compound; space group; case; theory; remark; result
intermetallic Al₃Lu; Pm-3m; native Lu interstitial, after kicking one aluminum atom out of its site; LAK + defect scattering theory; "not checked against measurements; less reliable, as a host atom has left its site; another form may be the real one"; residual resistivity increase per at.% of defects, dilute limit 28.6 μΩ cm per at.%
the gas-phase dissociative electron attachment e⁻ + ReO2Cl → ReO2⁻ + Cl; -; -; CCSD(T)//ωB97X-D3(BJ); "not checked against measurements; some of this molecule's thresholds have a large triples correction"; thermochemical reaction threshold ΔE(0 K) 2.30 eV
pseudomorphic Ir overlayer on Ag(110); -; -; RPBE; "the same calculation in r2SCAN+rVV10 missed its lab check on wetting; a layer relaxed to another structure in this method"; incremental formation energy per atom of layer 2 vs. unstrained bulk metal -0.33 eV
pristine Au(111) surface; -; reaction MoO2Cl2 → MoO2Cl* + Cl* (dissociative adsorption), cell cross-section 1.16 nm² parallel to the surface; r²SCAN+rVV10; "this method missed its lab check on barriers; a higher saddle may lie on the way; the saddle covers only a later part of the step"; "forward reaction barrier from the adsorbed state 0.23 eV; E_TS relative to separated reactants -0.42 eV; energy barrier of the reverse step 0.08 eV; ΔE‡_overall, largest rise from any state to a subsequent one 0.23 eV"
intermetallic Al₈Mo₃; C2/m; 0.2 at.% excess Mo, monoclinic angle β = 101°; RPBE + transition-state theory with r²SCAN vibrations; "the same calculation in r2SCAN missed its lab check on diffusion in compounds; a lower path may exist"; "E_a(D_f.u., ∥ c, 300 °C) for net transport of whole formula units, non-tracer 2.63 eV; log10 of the mass-transport (not tracer) diffusion coefficient of whole formula units in cm²/s at 100 °C along the c axis -39.6; log10 of the mass-transport (not tracer) diffusion coefficient of whole formula units in cm²/s at 300 °C along the c axis -27.2; log10 of the mass-transport (not tracer) diffusion coefficient of whole formula units in cm²/s at 400 °C along the c axis -23.8"
SiF₂I₂ adsorbed on Si-terminated IrSi(011) (axes b < a < c); -; -; optB88-vdW//rev-vdW-DF2; the same calculation in rev-vdW-DF2 missed its lab check on binding energies; "adsorption free energy in the harmonic approximation at 200 °C and 10 Pa 0.58 eV; adsorption free energy in the harmonic approximation at 300 °C and 10 Pa 0.84 eV; adsorption free energy in the harmonic approximation at 400 °C and 10 Pa 1.09 eV"
the reaction Ru(dmpd)2(g) + 14 HCOOH(g) → Ru(s) + 28 CO(g) + 25 H2(g); -; dmpd: 2,4-dimethylpentadienyl; rev-vdW-DF2; this method missed its lab check, putting depositions too far uphill; "E_elec(products) − E_elec(reactants) 35.46 eV; free energy of reaction, ΔG_r, at 200 °C and a partial pressure of 1 bar for each gas 3.93 eV; free energy of reaction, ΔG_r, at 300 °C and a partial pressure of 1 bar for each gas -1.31 eV; free energy of reaction, ΔG_r, at 400 °C and a partial pressure of 1 bar for each gas -6.59 eV"
unsupported 8-cation-layer (101) slab cleaved from ferroelectric o-HfO₂ (Pca21); -; polar c axis, coverage of 1 HF per 36 Å² on each face; r²SCAN+rVV10; not checked against measurements; "polar displacement at the film center normalized to the bulk value (along the bulk polar direction) 50 %; modulus of the in-plane polar displacement u_IP (cations relative to anions, slab centre) 0.149 Å; mid-film polar displacement δ_z (cations relative to anions, z toward the positive face) 0.061 Å"
clean copper (111) surface; -; ordered monolayer of the alcohol C18H38O (R-OH → RO* + ½ H2, R = octadecyl), coverage 3.64 molecules nm⁻², 1 per surface cell; rev-vdW-DF2; "this kind of calculation missed its lab check; such changes were mostly too negative"; work function change upon coating -1.51 eV
cobalt; P6₃/mmc; cleavage along a (0001) plane doped with Ru at Co sites, Ru coverage 4.78 atoms nm⁻² or 1 per 4 primitive 1×1 cells, no net cell charge, cleavage through a 1.98 Å interlayer gap; RPBE on rescaled PBEsol geometries; not checked against measurements; "change in work of separation per Ru solute atom vs. the undoped crystal, without surface relaxation -0.14 eV; peak tensile stress in unrelaxed cleavage, approximated by the stress at PBEsol's peak-stress opening 28.4 GPa; relative shift of the maximum traction from the pure-crystal value, estimated at the opening of maximum traction in PBEsol -1.8 %"
Hf(NEt2)4 adsorbed on 4H-SiC(0001), with one OH on each top Si atom; -; molecular adsorption, coverage 0.56 nm⁻²; RPBE-D3//r²SCAN+rVV10; "not checked against measurements; an idealized termination"; E_slab+ads − E_slab − E_ads,free -0.89 eV
amorphous TiO2 with 4.1 OH per nm²; -; tetrakis(tert-butoxo)hafnium adsorbed, 1.46 nm² cell; ωB97M-V//r²SCAN+rVV10; "not checked against measurements; crowded by its periodic images; one patch of a glass that a learned potential made"; molecular adsorption energy (negative if bound) -2.58 eV